Calculations on gaseous B(OiPr)2 (name: diisopropoxoboron) with ωB97M-V//ωB97X-D3(BJ) yield a B 2s character of the excess-electron orbital in the relaxed anion of 37 %, a B 2p character of the excess-electron orbital in the relaxed anion of 34 %, an O 2p character of the excess-electron orbital in the relaxed anion of 10 %, a residual weight of the relaxed anion's extra-electron orbital after projecting out the occupied free-atom shells of 12 % and a root-mean-square orbital radius r_rms of the excess electron (relaxed anion) of 1.8 Å.
Calculations on the reaction CH2NH* → CHNH* + H* on W(110) with harmonic transition-state theory on r2SCAN+rVV10//rev-vdW-DF2 (remark: the same calculation in rev-vdW-DF2 missed its lab check on barriers) yield a log10 of the forward rate constant in s⁻¹ at 200 °C of 10.9, a log10 of the forward rate constant in s⁻¹ at 300 °C of 11.3, a log10 of the forward rate constant in s⁻¹ at 400 °C of 11.6, a log10(k_rev/s⁻¹) at 300 °C, per site at unit coverages of 2.8 and a log10 of the reactive sticking coefficient at 300 °C of 0.0.
Calculations on (001)-oriented polar orthorhombic Hf0.5Zr0.5O2 (space group Pca2_1) between short-circuited oxygen-terminated RuO2(100) electrodes (8 cation planes thick, ordered alloy, rutile RuO2 strained to fit the film, abrupt single-domain model, polarization counted from cubic fluorite, polarized from bottom to top, with one O moved from the film's outermost layer into the electrode at the top interface, one per 79 Å², neutral cell, planes counted from the interface that the polarization points away from) with r2SCAN+rVV10 (remark: not checked against measurements; the moved atom left the layer that it was put in; the defect is spread over several sites; the film became distorted at an interface) yield an average cation charge from Bader analysis in cation layer 1 of 2.65 e, an average cation charge from Bader analysis in cation layer 2 of 2.67 e, an average cation charge from Bader analysis in cation layer 3 of 2.68 e, an average cation charge from Bader analysis in cation layer 4 of 2.67 e, an average cation charge from Bader analysis in cation layer 5 of 2.67 e and an average cation charge from Bader analysis in cation layer 6 of 2.67 e.
Calculations on ZnO (P63mc) with H on 6.25% of the O sites (2.6×10²¹ cm⁻³) (periodic array of neutral dopants, at the undoped r2SCAN lattice, site symmetry 3m, no spin-orbit coupling) with HSE06 on r2SCAN geometries (remark: not checked against measurements; another form is close in energy, and other methods may prefer it) yield a doping-induced valence band edge shift (aligned at the host cores) of -0.067 eV, a VBM spectral weight of 79 %, a VBM weight on H of 0.0 %, a doping-induced conduction band edge shift (aligned at the host cores) of 0.183 eV, a spectral weight PKm(k) of the conduction band edge state of 91 % and a H share of the CB edge of 4.2 %.
Calculations on nitrogen replacing sulfur (NS) in 1T-hafnium disulphide (space group P-3m1, No. 164) with DD-RSH-CAM (remark: a lower state may be missing; a charge may not be stable; this method missed its lab check) yield a (+1/−1) charge transition level above the VBM of 0.08 eV and a (+1/−1) charge transition level below the CBM of 1.97 eV.
With PBEsol ΔSCF on HSE06 geometries, we obtain for an Al atom (bonded to 4 O at 1.74 to 1.76 Å; 4.3 Å into the amorphous Al2O3 from the interface) in a stack of amorphous Al2O3 film on amorphous In3GaZn2O8 (remark: atoms' shifts narrowly missed their lab check; one small model of the interface; the frozen core made Al's shifts 12% off in test molecules) a core-level shift (CLS) of Al 2p from its mean binding energy at interior sites of the amorphous Al2O3 of -0.45 eV, an Al 2p BE shift due to initial-state effects, relative to the average BE inside the a-Al2O3 layer of -0.54 eV and a final-state contribution to the Al 2p core-level shift relative to the mean line inside the amorphous Al2O3 of 0.09 eV.
With PBEsol ΔSCF on r2SCAN geometries, we obtain for a Si atom (bonded to 4 O at 1.60 to 1.63 Å; 5.5 Å into the amorphous SiO2 from the electrode's outer plane) in a stack of amorphous SiO2 between Ru(0001) electrodes with 1.1 more O per nm² (remark: atoms' shifts narrowly missed their lab check; one small model of the interface; the shift's zero is unsure by a few tenths of an eV; the frozen core made Si's shifts 12% too large in test molecules) a Si 2p binding energy shift relative to the average in amorphous SiO2 at 3 to 5.5 Å from the metal of -0.17 eV, an initial-state Si 2p binding-energy shift, referenced to the average in the a-SiO2 at 3–5.5 Å from the metal of -0.09 eV and a screening contribution to the Si 2p binding energy shift relative to the average at 3–5.5 Å from the metal in amorphous SiO2 of -0.08 eV.
Calculations on MoBr4 (space group C2/m) with optB88-vdW//rev-vdW-DF2 (remark: open d shells are described poorly without a U; only collinear orders in a small cell were searched) yield a M_tot per f.u. of 0.10 μB and a largest site-resolved magnetic moment of 0.09 μB.
With r2SCAN+rVV10, we obtain for the band of the O-H stretch of hydrogen-bonded OH bonded to Si (one mode per cell) at the reacting site after the step O-H* + O-SiH3* → (O)2SiH2* + H2 (earlier: SiH3(NiPr2) binds at O-H and loses NiPr2 as HNiPr2) on amorphous SiO2 surface carrying 4.1 × 10¹⁴ OH/cm² (simulation cell of 1.5 nm²) (remark: one small patch, and a learned potential made the glass; the product may have lower forms) an average bond length for the stretching mode of 0.966 Å, a bond-projected interatomic force constant in Cartesian coordinates of 47.1 eV/Å² and a hydrogen-bonding distance r(H···O) of 1.93 Å.
With r2SCAN, we obtain for slip by 1/2[1-10] on (111) in ZnSe (zinc(II) selenide) (space group F-43m, No. 216) (on the shuffle plane, slip plane stretched equibiaxially by 2%) (remark: not checked against measurements) a γ_usf with in-plane atomic positions held fixed and relaxation along the plane normal of 898 mJ/m², a fraction of the full slip at which the generalized stacking fault energy peaks, relaxed only along the normal of 0.5 and a theoretical shear strength from the maximum slope of the γ-surface slip path, with relaxation only perpendicular to the slip plane of 7.41 GPa.
With r2SCAN+rVV10, we obtain for the reaction Si-O + H2O → Si-OH + H-O of one molecule with one Si-O bond in a-Y2Si2O7 (attack at Si 4-fold coordinated by O, leaving O linked to 2 Si and 1 Y at 128° and 139° to the reacting bond, one 1.7 Å bond chosen for low product energy) (remark: barely checked against measurements; a learned potential made the glass; other bonds change too; probably about 0.2 eV too low, to judge by coupled cluster on molecules; the search is unsure in glasses with a metal; the highest of 3 saddles; the H passes by way of another atom) a relative TS energy ΔETS (w.r.t. the gas-phase reactant and guest-free glass) of 1.19 eV.
Calculations on polar o-Hf0.5Zr0.5O2 co-doped on the cation sublattice with Y (6.25%) and Ta (6.25%) (zero pressure, one Hf14Zr14Y2Ta2O64 SQS) with HSE06 (remark: not checked against measurements) yield a mean electronic dielectric constant of 4.55.
With ωB97M-V/SMD//B3LYP-D4, we obtain for the breaking of the Ge-O bond in a cluster model of GeO2, GeCl3-OGeH3, on reaction with HCl in the aqueous phase (associative reaction path, 1 M etchant as a preformed complex, 3 added explicit waters) (remark: this method missed its lab check) an electronic energy of the pre-reaction complex with respect to the separated reactants of -26.9 kJ/mol, an electronic energy of transition state 1 (germanium–chlorine bond formation) referenced to the infinitely separated reactants of -17.8 kJ/mol, an electronic energy of INT1 (adduct) relative to the isolated reactants of -26.8 kJ/mol, an electronic energy of TS2 (H transfer) relative to the separated reactants of -12.9 kJ/mol, an electronic energy of the second intermediate (adduct) relative to the isolated reactants of -21.0 kJ/mol and a ΔEel of the Ge–O bond-breaking transition state TS3 vs. separated reactants of -4.4 kJ/mol.
Calculations on a C atom (in CH3; bonded to 3 H, and to Al of the surface) of reacted InMe3 (split into C2H6In (on O) and CH3 (on Al)) on non-crystalline Al2O3 carrying 7.2 OH per nm² of surface (θ = 0.90 nm⁻²) with r2SCAN ΔSCF on r2SCAN+rVV10 geometries (remark: its lab check passed, but had no case like this; one small patch, and a learned potential made the glass; the surface is metastable, as it has a lower form; other products may be lower) yield a C 1s binding energy (referenced to the vacuum level of the adsorbate-free surface, calibrated to one measured line) of 287.85 eV.
With r2SCAN with spin–orbit coupling + Boltzmann transport with a constant mean free path, we obtain for CaPt5 (space group P6/mmm, No. 191) (DFT-r2SCAN optimised crystal structure) (remark: not checked against measurements) a three-axis average of the transverse orbital MR at a field-mean free path product of 100 T nm of 1.6 %, a three-axis average of the transverse orbital MR at a field-mean free path product of 1000 T nm of 45 %, an orbital Δρ∥/ρ0 averaged over three axes at Bℓ = 100 T·nm of 0.51 % and an orbital Δρ∥/ρ0 averaged over three axes at Bℓ = 1000 T·nm of 10 %.
With PBEsol on r2SCAN geometries, we obtain for Li interstitial in a-W2N (initially placed in the largest voids and relaxed, averaged over sites) (remark: not checked against measurements; a learned potential made the glass; the glass settled further at some sites) a solution energy relative to bulk Li of -0.95 eV.
Calculations on MoO2Cl2 adsorbed on a full inhibitor layer of ethanol (bound by EtOH + OH* → C2H5O* + H2O; 4.1 per nm²) on non-crystalline TiO2 with 4.1 surface OH groups per square nanometer (supercell area of 1.46 nm²) with optB88-vdW//r2SCAN+rVV10 (remark: not checked against measurements; one patch of a glass that a learned potential made) yield an adsorption energy for molecular (undissociated) adsorption, negative if favourable of -1.08 eV.
With r2SCAN+rVV10, we obtain for a free-standing (001) film of 6 cation layers cut from polar orthorhombic (Pca21) Hf0.5Zr0.5O2 (polar axis c, Hf and Zr in alternate planes, with 4 H2O taken up on each face and 1 × (H⁺ taken off on the positive face and H⁺ added on the negative face) per 26 Å² cell) (remark: not checked against measurements) a mean d(M–O_3c) at the P⁻ surface of 2.11 Å, an average Bader charge of O bonded to 3 cations at the negative polar face of -1.33 e, a d_avg(OH–cation) for 1-coordinate OH at the negative polar surface of 2.18 Å, an average QTAIM charge of OH with 1 cation neighbor at the surface with negative polarization charge of -0.68 e, a mean bond distance to the cations for 2-coordinate OH on the negatively polarised face of 2.16 Å and an avg. Bader partial charge of OH (bound to 2 cations, negative polar surface) of -0.68 e.
With ωB97M-V with measured sublimation enthalpies, we obtain for the reaction MoO2Cl2(g) + 3/2 N2H4(g) → Mo(s) + 3/2 N2(g) + 2 HCl(g) + 2 H2O(g) (remark: this method missed its lab check) a ΔrH(298 K) of -2.35 eV.
Calculations on the step in which adsorbed IrCl(CO)3 and adsorbed AlI3 react to give adsorbed Ir(CO)3 and adsorbed AlClI3 on Al/Ir-terminated IrAl(110) with RPBE//rev-vdW-DF2 (remark: the barrier may be far too high, as the path may not begin at the reactant's lowest pose; only an estimate, as no saddle converged) yield a ΔE‡ from the separately adsorbed reactants of 0.83 eV.
With r2SCAN, we obtain for zirconium thallium carbide MAX phase (DFT-r2SCAN optimised crystal structure) an average carrier speed at the Fermi level of 6.67 ×10⁵ m/s.
Calculations on the reaction Ru(cymene)(chd) → C16H21Ru* + H* (by C-H scission; Ru(cymene)(chd) = (1,3-cyclohexadiene)(p-cymene)ruthenium) on clean (0001) surface of ruthenium (supercell area of 1.01 nm²) with RPBE//r2SCAN+rVV10 (remark: not checked against measurements) yield a reaction energy to the adsorbed products, relative to the separated reactants of 0.65 eV.
With DD-RSH-CAM, we obtain for arsenic replacing niobium (AsNb) in ferroelectric LN (remark: the carriers may be the host's own; a charge may not be stable) a (+4/+2) charge transition level above the VBM of 2.21 eV, a (+4/+2) charge transition level below the CBM of 4.08 eV, a (+2/0) charge transition level above the VBM of 2.31 eV and a (+2/0) charge transition level below the CBM of 3.98 eV.
Calculations on the reaction SiH3CH3(g) → SiH2CH3* + H* (dissociative adsorption; SiH2CH3 goes to the Sb atom and H to the Si atom) at the two atoms of one dimer (bare Si and bare Sb) on clean Si(001) 2×1 (surface supercell of 2.36 nm²) with transition-state theory on rev-vdW-DF2//r2SCAN+rVV10 (remark: r2SCAN+rVV10 missed its lab check on barriers) yield a log₁₀ of the rate of crossing the barrier from the gas, per free site, in s⁻¹, at p = 1 Torr and T = 400 °C of -0.4, a log₁₀ of the rate of crossing the barrier from the gas, per free site, in s⁻¹, at p = 1 Torr and T = 600 °C of 0.2, a log₁₀ of the rate of crossing the barrier from the gas, per free site, in s⁻¹, at p = 1 Torr and T = 800 °C of 0.6, a log₁₀ of the rate of crossing the barrier from the gas, per free site, in s⁻¹, at p = 1 Torr and T = 1000 °C of 0.9, a common logarithm of the rate constant in s⁻¹ for the adsorbed reactant to cross the barrier at 400 °C of 7.1 and a common logarithm of the rate constant in s⁻¹ for the adsorbed reactant to cross the barrier at 600 °C of 8.3.